- WMoO6 [#14]: r2SCAN meta-GGA pressure derivative of the band gap 146 meV/GPa, theoretical band gap volume deformation potential -6.60 eV, theoretical slope of the minimum direct gap vs. ln(V/V_0) -7.24 eV, bulk modulus (K) 45.2 GPa
- ZrPd2Au6 [#12]: r2SCAN meta-GGA rigidity modulus 39.2 GPa, E 109 GPa, transverse contraction ratio 0.38, ρ 15.9 g/cm^3, bulk modulus (K) 157 GPa, A_U 0.47
- BaAcGaS4 [#11]: r²SCAN+rVV10 Ba 5p electron count per atom (filled states) 6.0, mean energy of the filled barium 5p states measured from the valence band edge -12.48 eV, Ga 4s electron count per atom (filled states) 0.9, mean energy of the filled gallium 4s states measured from the valence band edge -7.93 eV, Ga 4p electron count per atom (filled states) 1.8, Ac 6d electron count per atom (filled states) 1.7
- Sr2Pd6SiB [#166]: r2SCAN meta-GGA average QTAIM atomic volume of Sr 17.8 Å³, average QTAIM atomic volume of Pd 20.5 Å³, average QTAIM atomic volume of Si 15.1 Å³, average QTAIM atomic volume of B 7.1 Å³
- LaPd2P2 [P4/nmm]: r2SCAN meta-GGA La 5d electron count per atom (filled states) 2.1, DOS-weighted average of E − E_F over occupied La 5d states -3.10 eV, La 4f electron count per atom (filled states) 0.2, DOS-weighted average of E − E_F over occupied La 4f states -2.16 eV, Pd 4d electron count per atom (filled states) 9.1, DOS-weighted average of E − E_F over occupied Pd 4d states -3.89 eV
- Na3Ag5F8 [#166]: r²SCAN+SOC valence-band spin splitting Δ_v 0.00 meV, valence-band spin-splitting constant 0.00 eV Å, magnitude of the conduction-band spin splitting 0.00 meV, coefficient α of the linear-in-k spin splitting in the conduction band 0.00 eV Å
- Ni2RuCu [P4/mmm]: r2SCAN meta-GGA nearest-neighbour bond length d(Ni–Cu) 2.50 Å, nearest-neighbour bond length d(Ni–Ru) 2.55 Å
- C3H6N6O5 [P21/c]: r²SCAN+rVV10 energy above the hull (EAH) 468 meV atom⁻¹, E_coh 4.28 eV atom⁻¹, ρ 1.84 g/cm^3
- Y2Pt3GaGe4 [#115]: r2SCAN meta-GGA colour parameter L* 76, redness (a*) 1, color parameter b* 0.00, C* (CIELAB color) 1
- CsPbVI6 [#1]: r²SCAN+U+rVV10 shifted to the HSE06 gap index of refraction at 589 nm almost perpendicular to the ab-plane 2.11, real part of the refractive index at 589 nm with the electric field 8° off the a axis 2.39, refractive index for 589 nm light polarised at an angle of 12° to the b-axis 2.44
- BaIr2BAs [#107]: r2SCAN meta-GGA heat of formation -0.7 eV atom⁻¹
- NaIn(AsO4)F [#15]: HSE06 hybrid DFT theoretical energy band gap 4.7 eV